Computed values

GdFe2Ge2 [I4/mmm]; r²SCAN; E_f -0.45 eV per atom
Hf3Co8Cu [R3m]; r²SCAN+DMFT at 600 K with a fixed double counting; relative change in ρ at one-tenth of the assumed scattering rate 66 %
AgCaSn [P-6m2, hexagonal]; PBEsol, from the Fermi surface; ⟨ωp⟩ 3.10 eV
Ni2SbTe [P-6m2, hexagonal], temperature: 300; Boltzmann equation in r²SCAN; mean relative spectral width of the phonon modes at 300 K from Boltzmann transport theory at the r²SCAN level 2.63 %; relative coherence contribution to the lattice thermal conductivity at 300 K (BTE, r2SCAN) 3.86 %
S3SeZn4 [P-43m, cubic], temperature: 300; Boltzmann equation in PBEsol; directionally averaged lattice thermal conductivity κl at 300 K from the phonon BTE with PBEsol force constants 20.57 W/(m·K); lattice thermal conductivity along the least conductive direction at 300 K (BTE, PBEsol) 20.57 W/(m·K); max/min anisotropy ratio of κ_lat at 300 K from Boltzmann transport calculations using the PBEsol functional 1.00; average phonon linewidth-to-frequency ratio at 300 K from the Boltzmann transport equation with PBEsol 1.37 %; relative contribution of phonon coherences to the lattice thermal conductivity at 300 K (BTE, PBEsol) 1.07 %
TlAgO2 [R-3m]; HSE; calculated Eg (direct) 0.74 eV
Ca2Ge [Fm-3m, cubic]; r²SCAN+rVV10; volumetric mass density 2.79 g cm⁻³; ΔE vs. competing phases 10 meV atom⁻¹; crystal binding energy relative to isolated atoms 3.56 eV per atom
C2KMnO6 [P-1, triclinic]; r²SCAN+U; E_f -1.82 eV per atom